Li4PH (I41/a, tetragonal)
functional: PBEsol
elastic Debye temperature θD: 476.5 K

KFeSSe (Cc, monoclinic)
functional: MACE-MPA-0 (machine-learned potential)
remark: not the ground state
bulk elastic modulus: 19 GPa

TiSi3O8 (P3m1, trigonal), +4.5% (10-10) biaxial strain
functional: r2SCAN
remark: doubtful
average electron effective mass: 6.18 m0

V6PbGe (P-6m2, hexagonal)
functional: TPSS
remark: doubtful: it includes the strain energy of another functional's geometry
formation energy per atom: 0.04 eV per atom